Q: What does SOGGA give for Pt9Ag2Au4 (space group P-1) (remark: doubtful: it includes the strain energy of another functional's geometry)?
A: The E_mix (ref. Pt3Au2 and Pt3Ag2, both R-3m) is -9.548 meV/atom.

Task: estimate the r²SCAN result for Pt3AgAu (space group No. 8) (remark: doubtful: it includes the strain energy of another functional's geometry).
Answer: E_mix (ref. Pt3Au2 and Pt3Ag2, both R-3m) -11.02 meV/atom